Q: What does DFT (PBEsol) give for CaH12O6Cl2 (space group P321)?
A: The harmonic mean of the directional hole effective masses is 1.746 m_e.

Task: estimate the PBEsol+D3 result for SrMgSe2 (space group #166).
Answer: electron effective mass 0.17 m_e